Calculated properties

r2SCAN+SOC run on Y2Pt4NiGa3 (C222) finished: density of states within about 0.4 eV of the Fermi energy = 0.516 states/eV per atom
r2SCAN run on MgLa2Zn3In4 (P-4m2), neutral Zn-on-In antisite (site 1 of 3), 30-atom cell finished: density of states within about 0.4 eV of the Fermi energy = 0.343 states/eV per atom
r2SCAN+SOC run on TiNbMo14 (No. 65) finished: density of states within about 0.4 eV of the Fermi energy = 0.525 states/eV per atom
r2SCAN run on Sr2Ag (No. 12), K-for-Sr substitution (3-fold site), site fraction 1/24 finished: density of states within about 0.4 eV of the Fermi energy = 0.772 states/eV per atom
optPBE-vdW run on body-centered tetragonal In, substitutional Ga impurity, site fraction 1/32 finished: density of states within about 0.4 eV of the Fermi energy = 0.464 states/eV per atom
MS-B86bl run on Ta2Nb2Cr3 (P3m1) finished: density of states within about 0.4 eV of the Fermi energy = 0.904 states/eV per atom
HSE06 run on Au4In3Sb3 (No. 156) finished: density of states within about 0.4 eV of the Fermi energy = 0.337 states/eV per atom
vdW-DF-cx run on La9In3C2 (P-3m1), neutral In interstitial, 28-atom cell finished: density of states within about 0.4 eV of the Fermi energy = 0.840 states/eV per atom
r2SCAN+rVV10 run on SrNi2Sb2 (No. 129), neutral Ni monovacancy (4-fold site), periodic cell with 30 atoms finished: density of states within about 0.4 eV of the Fermi energy = 0.567 states/eV per atom
MVS run on RuNi3Si4 (No. 146), Bi-for-Si substitution (next to 6 Ni, 1 Ru and 6 Si), site fraction 1/16 finished: density of states within about 0.4 eV of the Fermi energy = 0.314 states/eV per atom
MS1 run on Nb4ZnAlC2 (No. 187) finished: density of states within about 0.4 eV of the Fermi energy = 0.423 states/eV per atom
PBEsol run on Ta3Sn (No. 123), Bi-for-Sn substitution, site fraction 1/8 finished: density of states within about 0.4 eV of the Fermi energy = 0.707 states/eV per atom
HSE06 run on YB4 (No. 127), Al-for-B substitution (site 1 of 3), site fraction 1/32 finished: density of states within about 0.4 eV of the Fermi energy = 0.105 states/eV per atom
HSE06 run on Ni5Al2Ge (No. 12), As-for-Ge substitution, site fraction 1/4 finished: density of states within about 0.4 eV of the Fermi energy = 0.369 states/eV per atom
r2SCAN run on Hf2NbC3 (No. 164), neutral C monovacancy (next to 3 Hf and 3 Nb), periodic cell with 24 atoms finished: density of states within about 0.4 eV of the Fermi energy = 0.244 states/eV per atom
r2SCAN+SOC run on Ti5Ru2C3 (No. 166), neutral C monovacancy (site 1 of 2), periodic cell with 40 atoms finished: density of states within about 0.4 eV of the Fermi energy = 0.555 states/eV per atom
HSE06 run on Cu2PdGeSe4 (No. 121) finished: density of states within about 0.4 eV of the Fermi energy = 0.267 states/eV per atom
PBEsol run on ZrTi3C2S2 (No. 156), neutral S monovacancy (next to 6 Ti), periodic cell with 32 atoms finished: density of states within about 0.4 eV of the Fermi energy = 0.345 states/eV per atom
r2SCAN run on TaNi6Zn (No. 187), Au-for-Zn substitution, site fraction 1/6 finished: density of states within about 0.4 eV of the Fermi energy = 0.813 states/eV per atom
LAK run on LaPrMo4Si4C2 (No. 139) finished: density of states within about 0.4 eV of the Fermi energy = 0.438 states/eV per atom
r2SCAN run on Ba4Sn2Bi5 (P-1) finished: density of states within about 0.4 eV of the Fermi energy = 0.466 states/eV per atom
WC run on TaW2SnS8, P-for-S substitution (next to 3 W) in a sheet, site fraction 1/32 finished: density of states within about 0.4 eV of the Fermi energy = 0.327 states/eV per atom
HSE06 run on TiPdAl (No. 194) finished: density of states within about 0.4 eV of the Fermi energy = 0.502 states/eV per atom
PBEsol run on Rb3As2 (No. 15), neutral H interstitial, periodic cell with 30 atoms finished: density of states within about 0.4 eV of the Fermi energy = 0.721 states/eV per atom
optB88-vdW run on HfZr2TaN4 (No. 156) finished: density of states within about 0.4 eV of the Fermi energy = 0.335 states/eV per atom
AM05 run on Ti3Pt2PdZn2Al (No. 38), Mn-for-Ti substitution (site 1 of 2), x_Mn = 16.7% finished: density of states within about 0.4 eV of the Fermi energy = 0.733 states/eV per atom, spin polarization near the Fermi level = 3.59 %, total magnetic moment per cell = 2.76 Bohr magnetons, largest local spin magnetic moment μ_spin = 3.366 Bohr magnetons
HISS run on Si2C (No. 8) finished: density of states within about 0.4 eV of the Fermi energy = 0.085 states/eV per atom
SCAN+rVV10 run on Cs2IrCl4I2 (No. 139) finished: density of states within about 0.4 eV of the Fermi energy = 0.648 states/eV per atom, spin polarization near the Fermi level = -34.15 %, largest local spin magnetic moment μ_spin = 0.540 Bohr magnetons
HISS run on TiMo (No. 59) finished: density of states within about 0.4 eV of the Fermi energy = 0.658 states/eV per atom
r2SCAN+SOC run on Co2Al5 (P63/mmc) (remark: doubtful: the average over energy may be far from the value at the Fermi level itself, and can even change the other way) finished: density of states within about 0.4 eV of the Fermi energy = 0.256 states/eV per atom
PBEsol run on InB5P3As3 (No. 8), Te-for-As substitution (next to 3 B and 1 In), site fraction 1/9 finished: density of states within about 0.4 eV of the Fermi energy = 0.173 states/eV per atom
BEEF-vdW run on EuCdSn (No. 186), Mg-for-Sn substitution, site fraction 1/12 (remark: doubtful) finished: density of states within about 0.4 eV of the Fermi energy = 2.212 states/eV per atom